DFT results

We ran ωB97M-V/SMD//B3LYP-D4 on the aqueous cleavage of the Ti-N bond of Ti(OOH)(OH)2-NHTi(OH)3 (a cluster model of titanium nitride in peroxide) by acid hydrolysis with H3O⁺ (explicit solvation by 3 extra waters, 1 molar etchant, hydrolytic mechanism) (remark: this method missed its lab check; the change with temperature is unreliable; the metal has fewer neighbors than in many solids, so may react far more easily than its film; the metal may hold too few waters; ωB97M-V's barriers on metals are below measured ones; forms with a further bridge, which can be much lower, were left out) and found that its Gibbs energy barrier at 80 °C (largest rise from the reactants or any minimum reached first) is 38.8 kJ/mol, its log10 of the Eyring rate per bond in s⁻¹ (80 °C, 1 mol/L of etchant) is 7.1, its Gibbs energy barrier at 160 °C (largest rise from the reactants or any minimum reached first) is 51.3 kJ/mol and its log10 of the Eyring rate per bond in s⁻¹ (160 °C, 1 mol/L of etchant) is 6.8.